Within r²SCAN, A15 V<sub>3</sub>Au (space group Pm-3n) (lattice parameters set to V<sub>3</sub>Ga values) is found to have a lowest optical phonon frequency at Γ (imaginary shown as negative) of 105.6 cm^-1.